DFT results

DFT (r2SCAN) gives a Si antisite on the C site adjacent to Sc on the Si site (SiC–ScSi) in 4H-silicon carbide (space group P63mc, no. 186) (4H phase, q = +1, Si and C lattice sites with 4 Si–C distances of 1.88–1.89 Å and 4 C–Si distances of 1.88–1.90 Å, respectively) (remark: such values missed their lab check; the frozen core may make Si's shifts 10 to 20% too large) a Si 2p binding energy shift relative to defect-free bulk in the initial-state approximation (single atom 1.3 Å from the defect centre) of 0.10 eV, a silicon 2p initial-state core-level shift (CLS) in binding energy with respect to the pristine crystal, for the one atom with the lower value among 2 inequivalent types 2.3 Å from the center of the defect of 0.38 eV, a Si 2p BE(defective) − BE(pristine), initial state only, single atom, higher-valued of 2 kinds of site at 2.3 Å from the defect centre of 0.55 eV, a Si 2p binding energy shift relative to defect-free bulk in the initial-state approximation (single atom 2.4 Å from the defect centre) of 0.42 eV, a silicon 2p initial-state core-level shift (CLS) in binding energy with respect to the pristine crystal, for the one atom with the lower value among 2 inequivalent types 3.9 Å from the center of the defect of 0.65 eV and a Si 2p BE(defective) − BE(pristine), initial state only, single atom, higher-valued of 2 kinds of site at 3.9 Å from the defect centre of 0.79 eV.